First-principles data

## cubic Zr$_{4}$Fe$_{2}$N (space group Fd$\bar{3}$m)
DFT-r2SCAN results
V$_{zz}$ at the Fe nucleus: -1.39 ×10²¹ V/m²
EFG asymmetry (Fe): 0.10
V$_{zz}$ at the N nucleus: 0.38 ×10²¹ V/m²
EFG asymmetry (N): 0.71
unsigned quadrupole coupling constant (QCC) of N: 0.187 MHz
highest-frequency N NQR line: 0.174 MHz

## orthorhombic LiAgS (space group Cmme)
DFT-r2SCAN results
V$_{zz}$ at the Li nucleus: 0.043 ×10²¹ V/m²
EFG asymmetry (Li): 0.92
unsigned quadrupole coupling constant (QCC) of Li: 0.042 MHz
highest-frequency Li NQR line: 0.024 MHz
V$_{zz}$ at the Ag nucleus: -19.4 ×10²¹ V/m²
EFG asymmetry (Ag): 0.10

## orthorhombic Y$_{5}$Rh$_{6}$Zn (space group Immm)
DFT-r2SCAN results
V$_{zz}$ at the Zn nucleus: 1.31 ×10²¹ V/m²
EFG asymmetry (Zn): 0.41
unsigned quadrupole coupling constant (QCC) of Zn: 3.86 MHz
highest-frequency Zn NQR line: 1.12 MHz

## rhombohedral RbIr(PO$_{4}$)$_{2}$ (space group R$\bar{3}$)
DFT-r2SCAN results
V$_{zz}$ at the Rb nucleus: 5.27 ×10²¹ V/m²
EFG asymmetry (Rb): 0.01
unsigned quadrupole coupling constant (QCC) of Rb: 17.0 MHz
highest-frequency Rb NQR line: 8.51 MHz
V$_{zz}$ at the P nucleus: -5.44 ×10²¹ V/m²
EFG asymmetry (P): 0.00

## trigonal RbLaPuCl$_{6}$ (space group P$\bar{3}$1c)
r²SCAN+U results
V$_{zz}$ at the Rb nucleus: 0.38 ×10²¹ V/m²
EFG asymmetry (Rb): 0.00
unsigned quadrupole coupling constant (QCC) of Rb: 1.22 MHz
highest-frequency Rb NQR line: 0.612 MHz
V$_{zz}$ at the La nucleus: 2.60 ×10²¹ V/m²
EFG asymmetry (La): 0.00

## NaAm3TaO6 (space group R-3c)
DFT-r2SCAN results
V$_{zz}$ at the Na nucleus: -1.22 ×10²¹ V/m²
EFG asymmetry (Na): 0.02
unsigned quadrupole coupling constant (QCC) of Na: 3.06 MHz
highest-frequency Na NQR line: 1.53 MHz
V$_{zz}$ at the Ta nucleus: 1.22 ×10²¹ V/m²
EFG asymmetry (Ta): 0.82

## rhombohedral LaPt$_{4}$CuGa$_{2}$ (space group R$\bar{3}$m)
DFT-r2SCAN results
V$_{zz}$ at the La nucleus: -9.52 ×10²¹ V/m²
EFG asymmetry (La): 0.00
unsigned quadrupole coupling constant (QCC) of La: 47.4 MHz
highest-frequency La NQR line: 10.2 MHz
V$_{zz}$ at the Cu nucleus: -0.66 ×10²¹ V/m²
EFG asymmetry (Cu): 0.00

## tetragonal Ag$_{2}$VF$_{6}$ (space group P4$_{2}$/mnm)
r²SCAN+U results
V$_{zz}$ at the Ag nucleus: -3.58 ×10²¹ V/m²
EFG asymmetry (Ag): 0.99
V$_{zz}$ at the V nucleus: 8.27 ×10²¹ V/m²
EFG asymmetry (V): 0.11
unsigned quadrupole coupling constant (QCC) of V: 10.4 MHz
highest-frequency V NQR line: 2.22 MHz